Simulation summary

Q: What does B2GP-PLYP-D3(BJ)//ωB97X-D3(BJ) give for the electron-induced dipolar dissociation of gaseous LaCl2(NiPr2) into Cl⁻ and LaCl(NiPr2)⁺ (remark: not checked against measurements)?
A: The thermochemical threshold energy at 0 K is 6.73 eV.

Task: estimate the CCSD(T)//ωB97X-D3(BJ) result for the gas-phase dissociative ionization e⁻ + ZnCl2(SMe2) → ZnCl(SMe2) + Cl⁺ + 2 e⁻ (remark: not checked against measurements).
Answer: thermochemical threshold energy at 0 K 17.54 eV

Task: estimate the PBE0-D3(BJ)//ωB97X-D3(BJ) result for the gas-phase dissociative ionization e⁻ + Ni(OH)(dmap) → Ni(OH) + dmap⁺ (rearranged) + 2 e⁻ (dmap: 1-dimethylamino-2-propoxo) (remark: not checked against measurements).
Answer: thermochemical threshold energy at 0 K 8.78 eV

Q: What does CCSD(T)//ωB97X-D3(BJ) give for the gas-phase dissociative ionization e⁻ + InMe2(tBu) → InMe2⁺ + tBu + 2 e⁻ (remark: not checked against measurements)?
A: The thermochemical threshold energy at 0 K is 8.15 eV.

Q: What does r²SCAN-D4//ωB97X-D3(BJ) give for the gas-phase ion-pair formation e⁻ + MoO2(NH2)(iPr-amd) → MoO2(NH2)⁻ + iPr-amd⁺ (rearranged) + e⁻ (iPr-amd: N,N'-diisopropylacetamidinato) (remark: not checked against measurements)?
A: The thermochemical threshold energy at 0 K is 8.03 eV.

Q: What does CCSD(T)//ωB97X-D3(BJ) give for the electron-induced dipolar dissociation of gaseous WF4Cl2 into F⁻ and WF3Cl2⁺ (remark: not checked against measurements; some of this molecule's thresholds have a large triples correction)?
A: The thermochemical threshold energy at 0 K is 9.79 eV.

Q: What does B2GP-PLYP-D3(BJ)//ωB97X-D3(BJ) give for Nb(iPr)F4 + e⁻ → NbF4⁻ + (CH3)2CH• (gas phase) (remark: not checked against measurements)?
A: The thermochemical threshold energy at 0 K is 0.58 eV.

Task: estimate the B2GP-PLYP-D3(BJ)//ωB97X-D3(BJ) result for dissociative electron ionisation of an isolated La(OAc)3 molecule into La(OAc)2⁺, neutral OAc and 2 outgoing electrons (remark: not checked against measurements).
Answer: thermochemical threshold energy at 0 K 10.93 eV